DFT results

We ran DFT-r2SCAN on the Zr2GeAs3 (010) surface (space group Pmc21, No. 26) and found that its adsorption energy of H from the exchange-correlation functional chosen for this run is -0.53 eV.
When the Ac2BiTe (10-14) surface (space group R-3m, No. 166) is calculated with DFT-r2SCAN, the adsorption energy of H from the exchange-correlation functional chosen for this run is 0.05 eV, the CO adsorption energy with the functional used in this calculation is -0.63 eV and the atomic hydrogen adsorption energy minus CO adsorption energy from the attempt's density functional is 0.68 eV.